First-principles data

DFT (r2SCAN) run on B4TaV(10-12) (No. 191) finished: surface formation energy = 1.91 J/m²
DFT (r2SCAN) run on Sr4Hf3TiO12 (P-1) finished: shear modulus μ = 94 GPa, modulus of elasticity in tension = 238 GPa
DFT (r2SCAN) run on BPt8Si2 (No. 12) finished: formation enthalpy = -0.47 eV atom⁻¹
MPB, on r2SCAN with the gap of HSE06 run on CaGeO5Ti (No. 15) finished: shortest anomalous-dispersion wavelength λ_min of a waveguide = 728 nm